Na3Cr3SnSe8 [R-3m, No. 166]
functional: DFT (r2SCAN)
magnetization M: 0.60 μB/atom

ThPuBr6 [R-3, No. 148]
functional: r2SCAN+rVV10
magnetization M: 0.75 μB/atom

TlPaNpO6 [Imma, No. 74]
functional: DFT (r2SCAN)
magnetization M: 0.00 μB/atom

K3NaFeCl6 [C2/c]
functional: r2SCAN+U+rVV10
magnetization M: 0.00 μB/atom

FeZn5 [Cmmm]
functional: DFT (r2SCAN)
magnetization M: 0.00 μB/atom

Nb6MnGa2 [P-62m]
functional: DFT (r2SCAN)
magnetization M: 0.07 μB/atom

Fe2NbBr8 [C2/m, No. 12]
functional: r2SCAN+U+rVV10
magnetization M: 0.00 μB/atom

KBiCuBr6 [C2, No. 5]
functional: r2SCAN+U+rVV10
magnetization M: 0.00 μB/atom

Ca2Fe2Co3C4 [Fmmm]
functional: DFT (r2SCAN)
magnetization M: 0.07 μB/atom

CuPd2O5 [C2/c, No. 15]
functional: r2SCAN+U
magnetization M: 0.12 μB/atom

WO(PO4) [Pna21]
functional: r2SCAN+U
magnetization M: 0.14 μB/atom

Tl2LaPuSe4 [P2/m, No. 10]
functional: r2SCAN+rVV10
magnetization M: 0.00 μB/atom

Ti2VZn [P4/mmm, No. 123]
functional: DFT (r2SCAN)
magnetization M: 0.00 μB/atom

Sc4CoSb [C2/c, No. 15]
functional: DFT (r2SCAN)
magnetization M: 0.05 μB/atom

K2LiMnCl5 [Cmc21, No. 36]
functional: r2SCAN+U+rVV10
magnetization M: 0.00 μB/atom

Ba3MnAs3 [Cmce, No. 64]
functional: r2SCAN+rVV10
magnetization M: 0.57 μB/atom

NaLi2VF6 [R3, No. 146]
functional: r2SCAN+U
magnetization M: 0.20 μB/atom

Sn2NbCl8 [C2/m, No. 12]
functional: r2SCAN+rVV10
magnetization M: 0.00 μB/atom

Ca2YbCu2O4Br2 [I4/mmm]
functional: r2SCAN+U+rVV10
magnetization M: 0.00 μB/atom

ScCrN2 [R-3m, No. 166]
functional: DFT (r2SCAN)
magnetization M: 0.00 μB/atom

TiFeSi [Pnma]
functional: DFT (r2SCAN)
magnetization M: 0.66 μB/atom

EuSn5I12 [C2/m, No. 12]
functional: r2SCAN+rVV10
magnetization M: 0.39 μB/atom

PbAlRuO6 [P-31c]
functional: DFT (r2SCAN)
magnetization M: 0.00 μB/atom

InPa2Se6 [C2/m]
functional: r2SCAN+rVV10
magnetization M: 0.00 μB/atom